1. Ru(dmpd)2 adsorbed on Ru(0001) precovered with 5.0 H per nm², 1.59 nm² cell, dmpd: 2,4-dimethylpentadienyl: rev-vdW-DF2 (remark: the search may have missed a lower arrangement of the layer) net Bader charge on the adsorbate -0.12 e, work function change on adsorption -1.33 eV
2. orthorhombic germanium monoselenide, Cr_i: DD-RSH-CAM (remark: a lower state may be missing; a further charge may be stable; this method missed its lab check) lowest stable charge -1 e
3. tantalum disilicide (TaSi2) [P6_222, hexagonal], N_i migration, along [001], the slowest diffusion direction: PBEsol + harmonic transition-state theory on rescaled r2SCAN geometries and vibrations (remark: not checked against measurements; a lower path may have been missed) log10 of the diffusivity in m²/s (100 °C) -20.0, log10 of the diffusivity in m²/s (400 °C) -13.7, log10 of the diffusivity in m²/s (800 °C) -10.8, activation energy of diffusion (Arrhenius slope at 400 °C) 1.05 eV, log10 of the diffusion prefactor D0 in m²/s (400 °C) -5.9
4. Pca2_1 ZrO2 (011) slab in vacuum (8 cation layers), polar axis: c, surface substitution: one O by 2 F, substitutions per face: 3, cell area: 38 Å²: r2SCAN+rVV10 (remark: not checked against measurements) mean bond length of F bound to 3 cations (at the polarization's positive face) 2.24 Å, mean Bader charge of F bound to 3 cations (at the polarization's positive face) -0.77 e
5. ordered Hf0.5Zr0.5O2 [Pc, monoclinic], H_i–Y_Zr complex, net magnetization 0 μB (q = 0), 1 μB (q = -1): DD-r2SCAN (remark: one charge is never the lowest (negative U)) mass-weighted displacement ΔQ between the charge states (0/-1) 1.98 amu^½ Å, largest displacement of an atom between the charge states (0/-1) 0.47 Å
6. tungsten carbide (WC) [P-6m2, hexagonal], tantalum diffusion via vacancies, substituting for W, as a complex with a vacant W site: optB86b-vdW on r2SCAN geometries (remark: not checked against measurements; activation energies built on it missed their lab check) migration barrier (within the (001) plane) 3.96 eV, upper bound on the migration barrier (in all three dimensions) 4.04 eV, top of the highest hop in which the guest moves (above the lowest guest-vacancy pair) 3.18 eV
7. dititanium nitride (Ti2N) [P4_2/mnm, tetragonal], zirconium impurity atoms dissolved, chemical-potential range limited by precipitation of the pure elements or by vacancies forming spontaneously, without other compounds as competing phases: r²SCAN (remark: this method missed its lab check) equilibrium activation energy of diffusion by Ti vacancies, from its most stable site (Ti-rich) 6.11 eV, equilibrium activation energy of diffusion by Ti vacancies, from its most stable site (N-rich) 3.91 eV
8. N on As's site with added H near the interface of Al2O3 on As-terminated In0.5Ga0.5As(001), 3.8 Å deep in In0.5Ga0.5As, interface 1, top As-terminated In0.5Ga0.5As(001)/Al2O3 interface: HSE (remark: one site in one model; one charge is only metastable; this method missed its lab check) transition level above valence band of In0.5Ga0.5As (+1/0) 0.75 eV
9. one Cl atom on freestanding graphene with a di-vacancy: rev-vdW-DF2 on r2SCAN+rVV10 geometries (remark: r2SCAN+rVV10 missed the one such barrier measured; bonds of the sheet break open; partly strain, at r2SCAN+rVV10's lattice constant) barrier to pass through the sheet from where it lands 1.88 eV, energy relative to the free atom (at the transition state for passing through) 0.34 eV, energy relative to ½ Cl2 (at the transition state for passing through) 1.76 eV, energy relative to an adatom on the pristine sheet (at the transition state for passing through) 1.40 eV
10. α-gallium(III) nitride, Zn_Ga–Fe_Ga complex, charge 0, spin 2, about C1 symmetry, nucleus: N with 1 Fe at 1.95 Å and 3 Ga at 1.95 to 1.97 Å, 1.95 Å from the atom with the most spin: HSE net p spin on the atom (in its PAW sphere) 0.097 electrons
11. wurtzite ZnO [P63mc], As on O's site, net spin 0 μB at charge +3 and 1 μB at charge +2: HISS (remark: it has rearranged away from the named sites; the same atoms are lower as another defect; a lower electronic state was found; one charge is never the lowest (negative U); one vibration describes it poorly; from an extrapolated curve; such values missed their lab check) Huang Rhys factor (charge +2, from the geometry of charge +3) 87
12. monoclinic hafnium dioxide, As_O, O site with CN = 3, charge q = +5, As off-site after optimization, akin to a close interstitial–vacancy pair, carrier scattering excluded, defect conc. 1E20/cm³: r2SCAN + T-matrix and Boltzmann transport (remark: this method missed its lab check on dopants that give free carriers; the host's anharmonic force constants fit less well than usual) mean phonon-defect scattering rate from the mass change alone (1.5 THz) 0.18 ns⁻¹, mean phonon-defect scattering rate from the mass change alone (2 THz) 0.73 ns⁻¹, mean phonon-defect scattering rate from the mass change alone (3 THz) 19 ns⁻¹, mean phonon-defect scattering rate from the mass change alone (4 THz) 14 ns⁻¹, mean phonon-defect scattering rate from the mass change alone (6 THz) 27 ns⁻¹, mean phonon-defect scattering rate from the mass change alone (8 THz) 42 ns⁻¹
13. the gas-phase oxidative addition Ir(hfac)(CO) + Si2H6 → Ir(SiH3)2(hfac)(CO), hfac: hexafluoroacetylacetonate: PW6B95-D3(BJ)//ωB97X-D3(BJ) (remark: the same calculation in ωB97M-V missed its lab check on transition metals' reaction enthalpies) reaction enthalpy at 298 K -283.8 kJ/mol
14. glassy GeS2, reaction S-S + H2O → S-OH + H-S of one molecule with one S-S bond, selected S–S bond, r = 2.06 Å, low TS energy, attacked S bound to 1 S and 1 Ge, leaving S bound to 1 S and 1 Ge at 106° to the bond: rev-vdW-DF2 on r2SCAN+rVV10 geometries (remark: barely checked against measurements; a learned potential made the glass; other bonds change too; probably about 0.2 eV too low, to judge by coupled cluster on molecules) transition-state energy (relative to the free gas and the empty glass) 1.64 eV, activation barrier (from the molecule's lowest state beside the bond) 1.84 eV
15. w-Al0.67Sc0.33N(0001) capacitor (Mo(110) electrodes, shorted, V = 0), 8 cation planes thick, ordered alloy with zigzag chains of the rarer cation, at +2% biaxial strain, bcc Mo strained to fit the film, abrupt single-domain model, at the interface that the polarization points away from: r2SCAN+rVV10 (remark: not checked against measurements; the electrode is strained by up to 5.7%) areal density of contacts from the film's N to the electrode's Mo 18.5 per nm², shortest length of contacts from the film's N to the electrode's Mo 2.07 Å, mean length of contacts from the film's N to the electrode's Mo 2.34 Å, areal density of contacts from the film's Al to the electrode's Mo 13.9 per nm², shortest length of contacts from the film's Al to the electrode's Mo 2.63 Å, mean length of contacts from the film's Al to the electrode's Mo 2.92 Å
16. bare Si(111), with adatoms and rest atoms (2×2), Cl atom (in CH3AlCl; bonded to Al, and to Si of the surface) of reacted AlMe2Cl (split into CH3AlCl (on Si) and CH3 (on Si)), adsorbate coverage of 0.65 per nm²: PBEsol ΔSCF on r2SCAN+rVV10 geometries (remark: its lab check passed, but had no case like this; the real surface's full reconstruction is left out; other products may be lower) core-level Cl 2p3/2 binding energy (from the vacuum level of the adsorbate-free surface, calibrated to one measured line) 204.63 eV
17. transition state of the gas-phase ligand exchange Rh(hfac)(CO)2 + BH3 → RhH(CO)2 + BH2OC(CF3)(CHC(CF3)(O)), singlet path, step 2 of 2; hfac: hexafluoroacetylacetonate: ωB97X-D3(BJ) Rh-O distance (bond that the reaction breaks) 2.08 Å, Rh-O Mayer bond order (bond that the reaction breaks) 0.32, B-H distance (bond that the reaction breaks) 1.89 Å, B-H Mayer bond order (bond that the reaction breaks) 0.15, Rh-H distance (bond that the reaction forms) 1.58 Å, Rh-H Mayer bond order (bond that the reaction forms) 0.76
18. 3C-SiC (F-43m) with V on 3.12% of the Si sites (1.5×10²¹ cm⁻³), periodic array of neutral dopants, at the undoped r2SCAN lattice, site symmetry -42m, no spin-orbit coupling: r²SCAN (remark: not checked against measurements; another form is close in energy, and other methods may prefer it) mean energy of the second-lowest majority-spin V d level in the conduction band (above the valence band edge) 3.08 eV, bottom of the second-lowest majority-spin V d level in the conduction band (above the valence band edge) 2.33 eV, top of the second-lowest majority-spin V d level in the conduction band (above the valence band edge) 4.05 eV, filling of the second-lowest majority-spin V d level in the conduction band 0.0 %, share on V of the second-lowest majority-spin V d level in the conduction band 46 %
19. adsorption system of SF6 on hydroxylated Y2O3(111) (bixbyite), 3.1 bridging OH nm^-2, undissociated, 0.52 molecules/nm²: ωB97M-V//r2SCAN+rVV10 (remark: not checked against measurements; at best metastable, as a reacted form is lower in r2SCAN+rVV10) adsorption energy (negative if bound) -0.42 eV
20. amorphous ternary oxide containing indium and gallium in a mole ratio of 3 to 1, In atom (neighbours O at 2.07, 2.11, 2.14 and 2.34 Å; H at 1.73 Å; nearest metal In at 3.45 Å; 1.73 Å from the defect) at interstitial H (charge -1; as H on metal; nearest metals In at 1.7 Å, In at 2.0 Å, In at 3.0 Å, In at 3.3 Å and In at 3.4 Å): LAK ΔSCF on r2SCAN geometries (remark: not checked against measurements; a learned potential made the glass; usually not the lowest form at this charge; without the cell's charged background, about 0.2 eV higher per unit of positive charge) core-level In 3d binding-energy shift (relative to its element's mean in the defect-free film) -0.19 eV
21. amorphous ternary oxide containing gallium and zinc in a mole ratio of 5 to 1, O atom (neighbours Ga at 1.89 Å (which has 4 O), Ga at 1.94 Å (4 O), Zn at 2.01 Å (4 O); 2.6 Å from the defect) at an O vacancy with one H 2.3 Å away (charge 0; as H on metal; the missing O was bonded to 3 Ga; the metals nearest to the vacant site are Ga at 1.6 Å, Ga at 1.7 Å, Ga at 1.9 Å, Zn at 3.2 Å and Ga at 3.3 Å): r²SCAN (remark: a learned potential made the glass; this form is never the stable one in HSE06) net s spin on the atom (in its PAW sphere) 0.021 electrons, net p spin on the atom (in its PAW sphere) 0.084 electrons
22. H-adsorbed Ag(111) (θ = 27.8 H/nm², initially adsorbate-free surface), cell area 0.86 nm²: r2SCAN+rVV10 (remark: a rebuilt layer, which a real surface needn't reach; from a provisional projection) mean H-Ag ICOHP (added H bonded to 4 Ag, with at least one of those over 0.6 Å above it) -1.04 eV, mean H-Ag bond order ICOBI (added H bonded to 4 Ag, with at least one of those over 0.6 Å above it) 0.13
23. gas-phase proton-transfer reaction HfCl2I2 + HI → HfClI3 + HCl: PBE0-D3(BJ)//ωB97X-D3(BJ) (remark: the same calculation in ωB97M-V missed its lab check on activation energies) activation enthalpy at 298 K (from separated reactants, singlet path) 23.6 kJ/mol
24. surface reaction AlH(CH2CHCH2)_ads → AlH_ads + CH2CHCH2_ads on NiAl(100), Al termination: rev-vdW-DF2 (remark: this method missed its lab check; no saddle, as the path falls straight to the products) energy of the proposed path's top above the adsorbed reactant 0.04 eV
25. interstitial C near the interface of SiO2 on 4H-SiC(1-100), 1.0 Å into the amorphous SiO2 from interface 1, bonded to 1 C + 1 O at charge +2, bonded to 1 O at charge -2: HSE (remark: one site in one model; includes a wider rearrangement of the stack; its rebonding leaves an atom further out short of a bond; this method missed its lab check) transition level above valence band of amorphous SiO2 (0/-1) 4.95 eV, transition level below conduction band of amorphous SiO2 (0/-1) 2.52 eV
26. α-quartz germanium oxide [P3_121, trigonal], Be_Ge: HSE distance from the Be atom to its nearest neighbour, O (charge +4) 1.68 Å, displacement of the Be atom from the lattice site (charge +4) 2.58 Å, distance from the Be atom to its nearest neighbour, O (charge +3) 1.52 Å, displacement of the Be atom from the lattice site (charge +3) 2.41 Å, distance from the Be atom to its nearest neighbour, O (charge +2) 1.45 Å, displacement of the Be atom from the lattice site (charge +2) 0.73 Å
27. 4H-SiC [P63mc], Sc on Si's site next to Si on C's site, 4H polytype, charge 0, spin 1/2, on the quasi-cubic site of C and the quasi-cubic site of Si, about C3v symmetry, nucleus: C with 4 Si at 1.96 to 1.99 Å and 1 Sc at 2.28 Å, 4.81 Å from the atom with the most spin: DD-PBE0 on HSE06 geometries isotropic ¹³C hyperfine coupling a -0.31 MHz, axial ¹³C hyperfine coupling b (A∥ = a + 2b) 1.55 MHz, net spin on the atom (in its Voronoi cell) 0.011 electrons
28. luzonite-type Ga0.75Al0.25As, Li_i, alloy with ordered site occupancies: r2SCAN with HSE06 band edges (remark: a lower state may be missing) highest stable charge 1 e, lowest stable charge 0.00 e
29. ZnTe (F-43m) with P on 3.12% of the Te sites (5.6×10²⁰ cm⁻³), periodic array of neutral dopants, at the undoped r2SCAN+rVV10 lattice, no spin-orbit coupling: TASK on r2SCAN geometries (remark: not checked against measurements) calculated band gap of the undoped host 2.639 eV
30. IGZO (InGaZnO4) [P2/m, monoclinic], Li_Zn–Hf_In complex, Ga/Zn row ordering, q = +1, S = 1/2, In site (6 × O, mean distance 2.19 Å), ~C1 symmetry: PBEsol on HSE06 geometries net spin on all the Ga atoms -0.01 electrons, net spin on all the Hf atoms 0.00 electrons, net spin on all the In atoms 0.00 electrons, net spin on all the Li atoms 0.00 electrons, net spin on all the O atoms 0.94 electrons, net spin on all the Zn atoms 0.07 electrons
31. NH-covered Al/Cu-terminated θ-CuAl2(101) surface, A = 1.41 nm²: rev-vdW-DF2 (remark: not checked against measurements) mean formation energy per adsorbate (0.7 per nm², against NH3(g) and H2(g)) -0.68 eV, mean formation energy per adsorbate (4.3 per nm², against NH3(g) and H2(g)) -0.90 eV, mean formation energy per adsorbate (6.4 per nm², against NH3(g) and H2(g)) -0.82 eV, mean formation energy per adsorbate (8.5 per nm², against NH3(g) and H2(g)) -0.77 eV
32. glassy Al2SiO5, reaction Al-O + HBr → Al-Br + H-O of one molecule with one Al-O bond, at one 1.92 Å bond picked for a low transition state and for a low product, with the attacked Al bonded to 5 O, and the leaving O to 3 Al at angles of 124° and 127° to the bond, at the transition state: r2SCAN+rVV10 (remark: a learned potential made the glass) Bader charge of the attacked Al 2.51 e, Bader charge of the leaving O -1.60 e, Bader charge of the molecule's Br -0.36 e, Bader charge of the transferred H 0.31 e